Simulation summary

When orthorhombic Pb₂Sn₂Se₃Te (Amm2) is calculated with r²SCAN, the electron effective mass m* is 0.23 m₀.
When a two-dimensional crystal of monoclinic LiScI₄ (C2/m) (1 layer) is calculated with HSE06+D3 (remark: doubtful), the electron effective mass m* is 0.74 m₀.
We ran rev-vdW-DF2 on monoclinic W₃Se₅Te (Cm) and found that its electron effective mass m* is 0.65 m₀.
We ran r²SCAN+SOC on Ag2HgBr4 (I-4) and found that its electron effective mass m* is 0.30 m₀.